First-principles data

* Sc3Ir2Cu [Cmmm], (100) surface, 9.1 Å film: DFT (r2SCAN) work function 3.69 eV
* Ti$_{4}$CuBi$_{2}$ [No. 140], (101) slab, 6.5 Å thick layer: hybrid DFT (HSE06) work function 3.74 eV
* V$_{5}$RhPt$_{4}$ [No. 123], (101) slab, 10.6 Å thick layer: DFT (r2SCAN) work function 4.45 eV
* PrCrO$_{4}$ [No. 141], (100) slab, 10.8 Å thick layer: DFT (PBEsol) work function 4.56 eV
* Sc$_{3}$Ta$_{2}$NbC$_{6}$, thin (010)-oriented layer, t$_{film}$ ≈ 14 Å, surface ∥ parent {11-20}_hex, Hf replacing the outermost Sc: DFT (PBEsol) work function 4.02 eV
* La$_{2}$Au$_{6}$Al [No. 164], (11$\bar{2}$0) slab, 6.3 Å thick layer: WC work function 4.20 eV
* YAu$_{2}$Ga$_{2}$ [No. 139], (100) slab, 7.9 Å thick layer: hybrid DFT (HSE06) work function 4.16 eV
* Pd5Ag4Zn [P4/mmm], (110) surface, 4.0 Å film: DFT (r2SCAN) work function 4.74 eV
* Sc$_{3}$CP [No. 63], (110) slab, 13.3 Å thick layer: hybrid DFT (HSE06) work function 3.53 eV
* TiW$_{2}$Mn [No. 216], (110) slab, 6.5 Å thick layer: BLYP work function 3.95 eV
* BaRh$_{2}$Zn [No. 160], (11$\bar{2}$0) slab, 8.7 Å thick layer: DFT (r2SCAN) work function 3.18 eV
* Ag$_{4}$Cu [No. 129], (100) slab, 11.4 Å thick layer: DFT (PBEsol) work function 4.37 eV
* ordered Hf$_{0.5}$Ti$_{0.5}$N [No. 59], (010) slab, 8.7 Å thick layer: DFT (PBEsol) work function 2.46 eV
* Ti$_{5}$In$_{4}$, thin (110)-oriented layer, approximately 7 Å thick: rev-vdW-DF2 work function 4.47 eV
* HfNiSi3 [Cmmm], (100) surface, 5.8 Å film: hybrid DFT (HSE06) work function 4.74 eV
* Fe$_{5}$Sn [No. 164], (10$\bar{1}$0) slab, 7.1 Å thick layer: hybrid DFT (HSE06) work function 3.67 eV
* Y$_{5}$ScCu$_{4}$ [No. 123], (110) slab, 7.3 Å thick layer: HISS work function 3.04 eV
* Ta$_{3}$W$_{4}$Mo$_{2}$ [No. 164], (0001) slab, 16.5 Å thick layer: vdW-DF-C09 work function 3.30 eV
* UNI, two-dimensional (2D) nanosheet: GAM (remark: doubtful) work function 4.33 eV
* CaPtGe [No. 189], (10$\bar{1}$0) slab, 12.1 Å thick layer: hybrid DFT (HSE06) work function 2.77 eV
* Co$_{2}$TlSe$_{2}$ [No. 139], (101) slab, 3.6 Å thick layer: DFT (r2SCAN) (remark: doubtful) work function 4.65 eV
* Sc4Ag2ZnGa [R-3m], (11-20) surface, 9.5 Å film: SOGGA work function 3.76 eV
* ordered Hf$_{0.6}$Ti$_{0.4}$Se$_{2}$, Ta at the Hf position (site 2 of 2) in a sheet, 1/6 substitution: TM work function 5.12 eV
* LaYSeS [No. 160], (11$\bar{2}$0) slab, 4.0 Å thick layer: DFT (LDA) work function 2.97 eV